Relaxed structures from a DFT study of the etch step CHF3(g) → CHF2 (on 2 Ru) + F (on 1 Ru) (CHF3 breaking its C-F bond) on bare Ru(0001)

They can include metastable forms and reference structures, such as a clean host or a free molecule. Learned potentials proposed many of the starting structures, and made any amorphous part.

A slab (CF3HRu64), relaxed in r2SCAN+rVV10 with the first 32 atoms held:
69
Lattice="10.788 0 0 -5.394 9.3427 0 0 0 25" pbc="T T F"
Ru 0 1.557 6
Ru 2.697 1.557 6
Ru 5.394 1.557 6
Ru 8.091 1.557 6
Ru -1.348 3.893 6
Ru 1.349 3.893 6
Ru 4.046 3.893 6
Ru 6.743 3.893 6
Ru -2.697 6.229 6
Ru 0 6.229 6
Ru 2.697 6.229 6
Ru 5.394 6.229 6
Ru -4.045 8.564 6
Ru -1.348 8.564 6
Ru 1.349 8.564 6
Ru 4.046 8.564 6
Ru 1.349 0.779 8.126
Ru 4.045 0.779 8.126
Ru 6.743 0.779 8.126
Ru 9.44 0.779 8.126
Ru 0 3.114 8.126
Ru 2.697 3.114 8.126
Ru 5.394 3.114 8.126
Ru 8.091 3.114 8.126
Ru -1.348 5.45 8.126
Ru 1.349 5.45 8.126
Ru 4.046 5.45 8.126
Ru 6.743 5.45 8.126
Ru -2.697 7.786 8.126
Ru 0 7.786 8.126
Ru 2.697 7.786 8.126
Ru 5.394 7.786 8.126
Ru -0.002 1.558 10.254
Ru 2.695 1.558 10.254
Ru 5.392 1.559 10.254
Ru 8.089 1.558 10.254
Ru -1.351 3.894 10.254
Ru 1.346 3.894 10.254
Ru 4.044 3.894 10.254
Ru 6.74 3.894 10.254
Ru -2.699 6.23 10.254
Ru -0.002 6.229 10.254
Ru 2.695 6.23 10.254
Ru 5.392 6.23 10.254
Ru -4.048 8.565 10.254
Ru -1.351 8.565 10.254
Ru 1.347 8.565 10.254
Ru 4.043 8.565 10.254
Ru 1.346 0.782 12.303
Ru 4.042 0.779 12.303
Ru 6.74 0.781 12.304
Ru 9.435 0.781 12.304
Ru -0.003 3.116 12.303
Ru 2.693 3.115 12.302
Ru 5.392 3.116 12.304
Ru 8.087 3.115 12.304
Ru -1.351 5.452 12.304
Ru 1.345 5.451 12.304
Ru 4.043 5.453 12.303
Ru 6.738 5.452 12.304
Ru -2.7 7.788 12.304
Ru -0.004 7.787 12.303
Ru 2.695 7.787 12.304
Ru 5.391 7.786 12.304
F 3.369 2.117 17.802
F 1.338 2.885 17.818
F 3.018 4.259 17.836
C 2.576 3.08 18.288
H 2.578 3.063 19.379

A slab (CF3HRu64), relaxed in r2SCAN+rVV10 with the first 32 atoms held:
69
Lattice="10.788 0 0 -5.394 9.3427 0 0 0 25" pbc="T T F"
Ru 0 1.557 6
Ru 2.697 1.557 6
Ru 5.394 1.557 6
Ru 8.091 1.557 6
Ru -1.348 3.893 6
Ru 1.349 3.893 6
Ru 4.046 3.893 6
Ru 6.743 3.893 6
Ru -2.697 6.229 6
Ru 0 6.229 6
Ru 2.697 6.229 6
Ru 5.394 6.229 6
Ru -4.045 8.564 6
Ru -1.348 8.564 6
Ru 1.349 8.564 6
Ru 4.046 8.564 6
Ru 1.349 0.779 8.126
Ru 4.045 0.779 8.126
Ru 6.743 0.779 8.126
Ru 9.44 0.779 8.126
Ru 0 3.114 8.126
Ru 2.697 3.114 8.126
Ru 5.394 3.114 8.126
Ru 8.091 3.114 8.126
Ru -1.348 5.45 8.126
Ru 1.349 5.45 8.126
Ru 4.046 5.45 8.126
Ru 6.743 5.45 8.126
Ru -2.697 7.786 8.126
Ru 0 7.786 8.126
Ru 2.697 7.786 8.126
Ru 5.394 7.786 8.126
Ru -0.002 1.559 10.257
Ru 2.695 1.558 10.253
Ru 5.392 1.558 10.254
Ru 8.089 1.558 10.252
Ru -1.35 3.893 10.256
Ru 1.346 3.893 10.257
Ru 4.043 3.894 10.254
Ru 6.741 3.894 10.254
Ru -2.699 6.229 10.252
Ru -0.001 6.23 10.251
Ru 2.695 6.229 10.253
Ru 5.391 6.23 10.252
Ru -4.048 8.567 10.254
Ru -1.35 8.565 10.254
Ru 1.346 8.566 10.253
Ru 4.044 8.566 10.255
Ru 1.349 0.775 12.302
Ru 4.041 0.78 12.304
Ru 6.741 0.781 12.304
Ru 9.432 0.775 12.302
Ru -0.003 3.117 12.319
Ru 2.701 3.116 12.301
Ru 5.392 3.116 12.303
Ru 8.078 3.116 12.301
Ru -1.357 5.461 12.298
Ru 1.349 5.46 12.301
Ru 4.041 5.452 12.303
Ru 6.742 5.451 12.305
Ru -2.698 7.785 12.304
Ru -0.004 7.783 12.306
Ru 2.692 7.787 12.304
Ru 5.391 7.788 12.304
F 0.003 3.143 15.069
H -0.911 4.936 15.075
C -0.574 4.157 15.767
F -1.594 3.646 16.453
F 0.333 4.627 16.62

A slab (CF3HRu64), relaxed in r2SCAN+rVV10 with the first 32 atoms held:
69
Lattice="10.788 0 0 -5.394 9.3427 0 0 0 25" pbc="T T F"
Ru 0 1.557 6
Ru 2.697 1.557 6
Ru 5.394 1.557 6
Ru 8.091 1.557 6
Ru -1.348 3.893 6
Ru 1.349 3.893 6
Ru 4.046 3.893 6
Ru 6.743 3.893 6
Ru -2.697 6.229 6
Ru 0 6.229 6
Ru 2.697 6.229 6
Ru 5.394 6.229 6
Ru -4.045 8.564 6
Ru -1.348 8.564 6
Ru 1.349 8.564 6
Ru 4.046 8.564 6
Ru 1.349 0.779 8.126
Ru 4.045 0.779 8.126
Ru 6.743 0.779 8.126
Ru 9.44 0.779 8.126
Ru 0 3.114 8.126
Ru 2.697 3.114 8.126
Ru 5.394 3.114 8.126
Ru 8.091 3.114 8.126
Ru -1.348 5.45 8.126
Ru 1.349 5.45 8.126
Ru 4.046 5.45 8.126
Ru 6.743 5.45 8.126
Ru -2.697 7.786 8.126
Ru 0 7.786 8.126
Ru 2.697 7.786 8.126
Ru 5.394 7.786 8.126
Ru -0.002 1.558 10.256
Ru 2.695 1.558 10.255
Ru 5.391 1.558 10.254
Ru 8.09 1.558 10.254
Ru -1.35 3.893 10.254
Ru 1.346 3.894 10.254
Ru 4.043 3.894 10.254
Ru 6.741 3.894 10.253
Ru -2.699 6.231 10.254
Ru -0.002 6.23 10.254
Ru 2.695 6.23 10.253
Ru 5.392 6.231 10.255
Ru -4.048 8.565 10.256
Ru -1.351 8.565 10.253
Ru 1.347 8.565 10.253
Ru 4.044 8.566 10.254
Ru 1.349 0.781 12.31
Ru 4.048 0.78 12.302
Ru 6.74 0.78 12.303
Ru 9.428 0.78 12.302
Ru -0.004 3.122 12.303
Ru 2.696 3.121 12.302
Ru 5.39 3.115 12.304
Ru 8.087 3.116 12.303
Ru -1.351 5.452 12.304
Ru 1.345 5.45 12.304
Ru 4.042 5.452 12.304
Ru 6.74 5.453 12.304
Ru -2.697 7.783 12.303
Ru -0.005 7.789 12.304
Ru 2.694 7.788 12.304
Ru 5.388 7.781 12.304
F 1.463 0.757 15.268
F -0.435 1.735 15.678
F 5.097 8.912 15.73
C 0.346 0.705 16.018
H 0.603 0.747 17.077
